We ran GGA-PBEsol on Sc3GaS6 in R3, #146 (temperature: 300) and found that its phonon contribution to the thermal conductivity along c at 300 K (Peierls–Boltzmann equation, GGA-PBEsol) is 1.95 W m⁻¹ K⁻¹.

When Ba3Ta2O8 in I41/a, #88 (temperature: 300) is calculated with GGA-PBEsol, the phonon contribution to the thermal conductivity along c at 300 K (Peierls–Boltzmann equation, GGA-PBEsol) is 1.36 W m⁻¹ K⁻¹.